{"formula": "interfacial Ge dangling bond (Si₂Ge back-bonds) at SiO₂ on unstrained Si₀.₅Ge₀.₅(001)", "case": "1.4 Å into the Si0.5Ge0.5 from interface 1, total charge 0, reaction: Ge-Cl + H2O → Ge-OH + HCl", "xc": "r2SCAN+rVV10", "remark": "one path at one site in one model; an end point may not be fully relaxed; more than one step, with one saddle converged; not checked against measurements", "ΔETS relative to a lone neutral passivated DB and H₂O gas [eV]": 0.67}